[SevenNet-0 (machine-learned potential)] Ga5Al3N3SbAs4 [P3m1]: formation energy per atom = -0.20 eV per atom
[PBE] TiVWN3 [Amm2]: unit-cell edge length a = 2.753 Å, unit-cell edge length b = 2.840 Å, cell parameter along the c axis = 14.67 Å, ρ_calc = 9.398 g/cm³, mean NN distance = 2.121 Å, minimum nearest-neighbour distance = 2.117 Å
[PBE] In4Te5S, sheet (remark: doubtful: the cell and its end members may not have kept one structure): mixing enthalpy ΔH_mix with respect to In2S3 and In2Te3 in the same 2D structure = 41.32 meV atom⁻¹
[PBEsol] fluorite CaF2, neutral Cu interstitial, 24 atoms per supercell: total spin moment m_s of the cell = 1 μ_B, maximum spin magnetic moment on a single atom = 0.277 μ_B
[PBE] ScIn2AlN4, (010) film, about 8 Å thick (on the ordered crystal's own axes), with P for the outermost N: E_vac − E_VBM = 5.62 eV
[PBEsol] LaPrZn6Si4 [P6/mmm] (remark: doubtful: the cell and its end members may not have kept one structure): LaZn3Si2–PrZn3Si2 mixing energy (P6/mmm endmembers as reference) = 3.419 meV atom⁻¹
[r²SCAN+D3(BJ)] SnSSe [P2/m], Se-site Te, substituted fraction x = 1/8: unit-cell edge length a = 6.182 Å, unit-cell edge length b = 3.764 Å, cell parameter along the c axis = 6.499 Å, mean distance between the dopant and its 3 nearest neighbours = 2.866 Å, relative change in mean atomic volume = 2.002 %
[LDA] SnGeSi4 [Cm]: DOS near E_F (about ±0.4 eV) = 0.044 states/eV per atom
[PBE] Ga3P2As [P3m1]: calculated largest energy gap near the Fermi level = 0.946 eV, calculated E_gap (HOMO-LUMO) = 0.946 eV
[r²SCAN+D4] Al2SeS [P63mc]: hole effective mass m_h* harmonically averaged over directions = 0.533 m_0
[RPBE] Ga2SeS, sheet (remark: doubtful): E_vac − E_VBM = 5.84 eV
[rev-vdW-DF2] TlI [Cmcm], sheet, 4 layers: E_vac − E_CBM = 3.16 eV; vs measured: TlI (Cmcm): electron affinity = 3 eV (p-type)